orthorhombic Ag5 In1 Mg2 (Pbam) by r²SCAN -> electrons per atom (filled shells, Ag 4d) 9.9, band centre from the Fermi level (filled shells, Ag 4d) -5.26 eV, electrons per atom (filled shells, In 5s) 1.5, band centre from the Fermi level (filled shells, In 5s) -6.06 eV, electrons per atom (filled shells, In 5p) 3.1, band centre from the Fermi level (filled shells, In 5p) -3.17 eV
rhombohedral F6 Ge1 Pd1 (R-3) by r²SCAN -> electrons per atom (filled shells, Pd 4d) 8.2, band centre from the valence band top (filled shells, Pd 4d) -1.15 eV, electrons per atom (filled shells, Ge 4s) 0.5, band centre from the valence band top (filled shells, Ge 4s) -8.36 eV, electrons per atom (filled shells, Ge 4p) 0.7, band centre from the valence band top (filled shells, Ge 4p) -5.54 eV